formula, symmetry, case, functional, remark, result
4-layer stack of BN in Ab Ca Ac Ca stacking, -, "atomic planes listed from the bottom, A/B/C for anions and a/b/c for cations", rev-vdW-DF2, not checked against measurements, mean on-site electrostatic potential of layer 2 with respect to that of layer 1 (layers labeled from the bottom) -105.0 mV; mean on-site electrostatic potential of layer 3 with respect to that of layer 2 (layers labeled from the bottom) -2.3 mV; mean on-site electrostatic potential of layer 4 with respect to that of layer 3 (layers labeled from the bottom) -28.5 mV
reaction 1/2 [RuF5]2(g) + 9/8 Si2H6(g) → RuSi(s) + 5/4 SiF4(g) + 27/8 H2(g), -, -, optB88-vdW//rev-vdW-DF2, "this method missed its lab check, putting depositions too far uphill", ΔE_rxn (electronic) -11.05 eV; ΔG at 200 °C with each gas at 1 bar -12.64 eV; ΔG at 300 °C with each gas at 1 bar -12.94 eV; ΔG at 400 °C with each gas at 1 bar -13.25 eV
LaNi9Si2, I4_1/amd, r2SCAN lattice parameters and atomic positions, r2SCAN + Boltzmann transport with a constant mean free path, "this method missed its lab check; the bands' parts of the mean Hall coefficient nearly cancel, so unequal scattering could change even its sign; so anisotropic that a polycrystal's value can lie far from the mean", "weak-field ordinary Hall coefficient at 295 K with the magnetic field along the a axis 0.980 ×10⁻¹⁰ m³/C; ordinary part of the weak-field Hall coefficient at 295 K for H//c (R_H < 0 if electron-like) -3.19 ×10⁻¹⁰ m³/C; orientation-averaged normal Hall coefficient at 295 K (low field, negative for n-type conduction) -0.409 ×10⁻¹⁰ m³/C"
"SiMe2(NMe2)2 adsorbed on hydroxylated hexagonal La2O3(0001), with 10.0 OH per nm²", -, "non-dissociative adsorption, θ = 0.83 nm⁻²", r2SCAN+rVV10, "not checked against measurements; one of several forms of this termination; the surface is metastable, as it has a lower form", "energy of adsorption, negative when adsorption is favorable -0.98 eV"
gas-phase ion-pair formation e⁻ + Fe(allyl)2 → Fe(allyl)⁺ + allyl⁻ + e⁻, -, -, B2GP-PLYP-D3(BJ)//ωB97X-D3(BJ), not checked against measurements; a ground state's spin is unsure, 0 K thermochemical threshold energy 9.47 eV
TiO2 in the rutile structure with La on 1 of the Ti sites and H on 1 of the interstitial sites in 16 formula units, -, "energetically most favorable arrangement found, no external stress, P1 space group, axes of the rutile parent cell with a ≤ b, single-domain fixed-cell response at 0 K", DFT (LDA), "the same calculation in r2SCAN+rVV10 missed its lab check; the rutile cell is partly reconstructed; the rutile cell can't hold a distortion that may lower it; seems to include a switch that may be irreversible; the cell is polar, so this may be a frozen ferroelectric's response; undoped rutile TiO2 comes out much too soft", "effective dielectric constant along the c axis over a ±1 MV/cm field range 248; change in c-axis polarization on applying 1 MV/cm along c with the stiffer polarity 14.78 μC cm⁻²; energy storage density at 1 MV/cm in the stiffer direction along the c axis 6.88 J/cm³; induced dipole moment per unit volume at 1 MV/cm along +c or −c, whichever is dielectrically softer 28.99 μC cm⁻²; stored energy density W at E = 1 MV/cm (E ∥ c, softer sense) 13.43 J/cm³"
carbon–yttrium neutral-atom pair in isolation, -, "lowest state identified, atoms colliding head-on, vs. initial relative kinetic energy", scalar-relativistic ωB97M-V, not checked against measurements, minimum approach distance at an energy of 1 eV 1.433 angstrom; minimum approach distance at an energy of 3 eV 1.364 angstrom; minimum approach distance at an energy of 10 eV 1.221 angstrom; minimum approach distance at an energy of 30 eV 1.041 angstrom; minimum approach distance at an energy of 100 eV 0.818 angstrom; minimum approach distance at an energy of 300 eV 0.603 angstrom
alpha-Al2O3, R-3c, "interstitial O next to interstitial O, charge +2, spin 1, about C1 symmetry, nucleus: O with 1 O at 1.38 Å and 2 Al at 1.83 to 1.87 Å, 3.19 Å from the atom with the most spin", DFT-HSE06, -, smallest-magnitude principal value of the ¹⁷O hyperfine tensor 3.37 MHz; oxygen-17 hyperfine interaction tensor eigenvalue with the middle absolute value 7.95 MHz; ¹⁷O HFC principal value A_ii (greatest in magnitude) -15.7 MHz; core contribution to the ¹⁷O Fermi contact term 3.82 MHz